DFT results

Task: estimate the DFT (PBEsol) result for the (110) face of dipotassium sodium hexafluoroaluminate (K₂NaAlF₆) (Fm3̄m) (d_slab = 11.5 Å).
Answer: calculated VBM–CBM gap 5.61 eV

Task: estimate the GFN1-xTB (tight binding) result for Cu₃AgI₄ (P4̄3m).
Answer: calculated VBM–CBM gap 2.63 eV

Q: What does HSE06@PBE give for the (001) face of indium(I) chloride (InCl) (Cmcm) (d_slab = 11.3 Å)?
A: The calculated VBM–CBM gap is 2.35 eV.

Task: estimate the HSE06@PBE result for Sr₃CaSe₄ (Pm3̄m).
Answer: calculated VBM–CBM gap 3.08 eV